Simulation summary

At the HSE06 on r2SCAN geometries level, a Zn atom (neighbours O at 1.87, 1.95 and 2.00 Å; nearest metal In at 3.02 Å; 2.02 Å from the defect) at an O vacancy (charge +1; the missing O was bonded to 2 In, 1 Ga and 1 Zn; nearest metals Ga at 1.7 Å, Zn at 2.0 Å, In at 2.5 Å, In at 2.9 Å and Ga at 3.2 Å) in InGaZnO4 (amorphous, low density, 5.53 g/cm³) (remark: not checked against measurements; a learned potential made the glass; the isotropic part lacks core polarization; this form is never the stable one in HSE06) shows a contact hyperfine coupling to the Zn-67 nucleus of 84.6 MHz, a principal ⁶⁷Zn hyperfine coupling constant of smallest magnitude of 77.6 MHz, a zinc-67 principal hyperfine parameter A of intermediate magnitude of 80.5 MHz and a largest-magnitude principal component of the zinc-67 hyperfine interaction of 95.7 MHz.
According to LAK on r2SCAN geometries, a Zn atom (neighbours O at 1.88, 1.95, 1.96 and 2.27 Å; nearest metal Ga at 2.94 Å; 4.4 Å from the defect) at an O vacancy (charge +1; the missing O was bonded to 3 Ga; nearest metals Ga at 1.7 Å, Ga at 1.9 Å, Ga at 2.2 Å, Ga at 3.4 Å and Ga at 3.5 Å) in amorphous In-Ga-Zn oxide (In:Ga:Zn = 1:3:2) (remark: not checked against measurements; a learned potential made the glass; the isotropic part lacks core polarization; this form is never the stable one in HSE06) has a contact hyperfine coupling to the Zn-67 nucleus of 5.9 MHz, a principal ⁶⁷Zn hyperfine coupling constant of smallest magnitude of 5.0 MHz, a zinc-67 principal hyperfine parameter A of intermediate magnitude of 5.8 MHz and a largest-magnitude principal component of the zinc-67 hyperfine interaction of 6.9 MHz.
According to r2SCAN, a Zn atom (neighbours O at 1.96, 1.97, 1.98 and 2.05 Å; H at 1.84 Å; nearest metal Zn at 2.89 Å; 1.84 Å from the defect) at interstitial H (charge 0; as H on metal; nearest metals Zn at 1.8 Å, Zn at 1.8 Å, Zn at 2.7 Å, Zn at 2.9 Å and Zn at 2.9 Å) in amorphous Ga-Zn oxide (Ga:Zn = 1:5) (remark: a learned potential made the glass; the isotropic part lacks core polarization; this form is never the stable one in HSE06) has a contact hyperfine coupling to the Zn-67 nucleus of -42.1 MHz, a principal ⁶⁷Zn hyperfine coupling constant of smallest magnitude of -26.4 MHz, a zinc-67 principal hyperfine parameter A of intermediate magnitude of -48.9 MHz and a largest-magnitude principal component of the zinc-67 hyperfine interaction of -50.9 MHz.
At the LAK on r2SCAN geometries level, a Zn atom (neighbours O at 1.89, 2.01 and 2.46 Å; nearest metal Zn at 2.87 Å; 1.51 Å from the defect) with the most spin in its sphere at an O vacancy holding one H (charge 0; as H on metal; the missing O was bonded to 4 Zn; nearest metals Zn at 1.5 Å, Zn at 2.3 Å, Zn at 2.9 Å, Zn at 3.1 Å and Zn at 3.2 Å) in amorphous mixed oxide of indium, gallium and zinc in the atomic proportions 1:1:4 (remark: not checked against measurements; a learned potential made the glass; it may ionize in a larger cell; the isotropic part lacks core polarization; this form is never the stable one in HSE06) shows a contact hyperfine coupling to the Zn-67 nucleus of 585 MHz, a principal ⁶⁷Zn hyperfine coupling constant of smallest magnitude of 575 MHz, a zinc-67 principal hyperfine parameter A of intermediate magnitude of 577 MHz and a largest-magnitude principal component of the zinc-67 hyperfine interaction of 605 MHz.
According to LAK on r2SCAN geometries, a Zn atom (neighbours O at 1.95, 2.00, 2.06 and 2.23 Å; nearest metal Zn at 2.73 Å; 1.96 Å from the defect) at an O vacancy (charge +1; the missing O was bonded to 1 Ga and 2 Zn; nearest metals Zn at 1.6 Å, Zn at 2.0 Å, Ga at 2.8 Å, Ga at 3.2 Å and Ga at 3.4 Å) in amorphous GaZnO_x (Ga/Zn = 1/1) (remark: not checked against measurements; a learned potential made the glass; the isotropic part lacks core polarization; this form is never the stable one in HSE06) has a contact hyperfine coupling to the Zn-67 nucleus of 104 MHz, a principal ⁶⁷Zn hyperfine coupling constant of smallest magnitude of 95.0 MHz, a zinc-67 principal hyperfine parameter A of intermediate magnitude of 97.0 MHz and a largest-magnitude principal component of the zinc-67 hyperfine interaction of 120 MHz.
At the LAK on r2SCAN geometries level, a Zn atom (neighbours O at 1.91, 1.95 and 1.96 Å; H at 1.73 Å; nearest metal Zn at 2.97 Å; 1.73 Å from the defect) at interstitial H (charge 0; as H on metal; nearest metals Zn at 1.7 Å, Zn at 1.7 Å, Zn at 2.4 Å, Zn at 2.7 Å and Zn at 2.8 Å) in amorphous InZnO_x (In/Zn = 1/5) (remark: a learned potential made the glass; the isotropic part lacks core polarization; this form is never the stable one in HSE06) shows a contact hyperfine coupling to the Zn-67 nucleus of -28.9 MHz, a principal ⁶⁷Zn hyperfine coupling constant of smallest magnitude of -15.4 MHz, a zinc-67 principal hyperfine parameter A of intermediate magnitude of -29.4 MHz and a largest-magnitude principal component of the zinc-67 hyperfine interaction of -41.9 MHz.
According to r2SCAN, a Zn atom (neighbours O at 1.91, 1.92 and 2.01 Å; nearest metal Zn at 3.01 Å; 2.0 Å from the defect) at an O vacancy (charge +1; the missing O was bonded to 1 In and 3 Zn; nearest metals Zn at 1.8 Å, Zn at 2.0 Å, Zn at 2.4 Å, In at 2.6 Å and Zn at 3.1 Å) in amorphous InZnO_x (In/Zn = 1/3) (remark: not checked against measurements; a learned potential made the glass; it may ionize in a larger cell; the isotropic part lacks core polarization; this form is never the stable one in HSE06) has a contact hyperfine coupling to the Zn-67 nucleus of 130 MHz, a principal ⁶⁷Zn hyperfine coupling constant of smallest magnitude of 121 MHz, a zinc-67 principal hyperfine parameter A of intermediate magnitude of 124 MHz and a largest-magnitude principal component of the zinc-67 hyperfine interaction of 143 MHz.
According to LAK on r2SCAN geometries, a Zn atom (neighbours O at 1.95, 1.99, 2.06 and 2.12 Å; nearest metal Zn at 2.86 Å; 2.29 Å from the defect) at interstitial H (charge 0; as H on metal; nearest metals Zn at 1.7 Å, Zn at 2.3 Å, In at 2.7 Å, Ga at 2.7 Å and Zn at 3.0 Å) in amorphous mixed oxide of indium, gallium and zinc in the atomic proportions 1:1:2 (remark: a learned potential made the glass; the isotropic part lacks core polarization; this form is never the stable one in HSE06) has a contact hyperfine coupling to the Zn-67 nucleus of -17.9 MHz, a principal ⁶⁷Zn hyperfine coupling constant of smallest magnitude of -16.6 MHz, a zinc-67 principal hyperfine parameter A of intermediate magnitude of -18.3 MHz and a largest-magnitude principal component of the zinc-67 hyperfine interaction of -18.8 MHz.
At the HSE06 on r2SCAN geometries level, a Zn atom (neighbours O at 1.93, 1.99, 2.00 and 2.24 Å; H at 1.70 Å; nearest metal Zn at 2.78 Å; 1.7 Å from the defect) at interstitial H (charge 0; as H on metal; nearest metals Zn at 1.7 Å, Zn at 1.7 Å, Zn at 2.6 Å, Zn at 3.3 Å and Ga at 3.4 Å) in amorphous mixed oxide of indium, gallium and zinc in the atomic proportions 1:3:6 (remark: a learned potential made the glass; the structure isn't a minimum in HSE06; the isotropic part lacks core polarization; this form is never the stable one in HSE06) shows a contact hyperfine coupling to the Zn-67 nucleus of -66.1 MHz, a principal ⁶⁷Zn hyperfine coupling constant of smallest magnitude of -55.7 MHz, a zinc-67 principal hyperfine parameter A of intermediate magnitude of -62.0 MHz and a largest-magnitude principal component of the zinc-67 hyperfine interaction of -80.6 MHz.
According to HSE06 on r2SCAN geometries, a Zn atom (neighbours O at 1.88, 1.92 and 1.92 Å; nearest metal Zn at 3.05 Å; 2.42 Å from the defect) at an O vacancy (charge +1; the missing O was bonded to 1 In and 3 Zn; nearest metals In at 2.2 Å, Zn at 2.4 Å, Zn at 2.5 Å, Zn at 2.6 Å and Zn at 3.3 Å) in amorphous In-Zn oxide (In:Zn = 1:2) (remark: not checked against measurements; a learned potential made the glass; the structure isn't a minimum in HSE06; it may ionize in a larger cell; the isotropic part lacks core polarization; this form is never the stable one in HSE06) has a contact hyperfine coupling to the Zn-67 nucleus of 15.5 MHz, a principal ⁶⁷Zn hyperfine coupling constant of smallest magnitude of 12.6 MHz, a zinc-67 principal hyperfine parameter A of intermediate magnitude of 13.4 MHz and a largest-magnitude principal component of the zinc-67 hyperfine interaction of 20.7 MHz.
According to HSE06 on r2SCAN geometries, a Zn atom (neighbours O at 1.92, 2.00, 2.02 and 2.04 Å; nearest metal Zn at 2.74 Å; 2.19 Å from the defect) at an O vacancy (charge +1; the missing O was bonded to 1 Ga and 3 Zn; nearest metals Zn at 1.6 Å, Zn at 1.9 Å, Zn at 2.2 Å, Ga at 3.2 Å and Zn at 3.2 Å) in amorphous GaZnO_x (Ga/Zn = 1/2) (remark: not checked against measurements; a learned potential made the glass; the isotropic part lacks core polarization; this form is never the stable one in HSE06) has a contact hyperfine coupling to the Zn-67 nucleus of 22.4 MHz, a principal ⁶⁷Zn hyperfine coupling constant of smallest magnitude of 18.2 MHz, a zinc-67 principal hyperfine parameter A of intermediate magnitude of 20.5 MHz and a largest-magnitude principal component of the zinc-67 hyperfine interaction of 28.5 MHz.
According to HSE06 on r2SCAN geometries, a Zn atom (neighbours O at 1.85, 1.91 and 2.10 Å; nearest metal Zn at 2.73 Å; 1.89 Å from the defect) at an O vacancy (charge +1; the missing O was bonded to 1 In and 3 Zn; nearest metals Zn at 1.6 Å, Zn at 1.9 Å, In at 2.5 Å, Zn at 3.2 Å and Zn at 3.5 Å) in amorphous mixed oxide of indium, gallium and zinc in the atomic proportions 2:1:2 (remark: not checked against measurements; a learned potential made the glass; the isotropic part lacks core polarization; this form is never the stable one in HSE06) has a contact hyperfine coupling to the Zn-67 nucleus of 159 MHz, a principal ⁶⁷Zn hyperfine coupling constant of smallest magnitude of 149 MHz, a zinc-67 principal hyperfine parameter A of intermediate magnitude of 153 MHz and a largest-magnitude principal component of the zinc-67 hyperfine interaction of 176 MHz.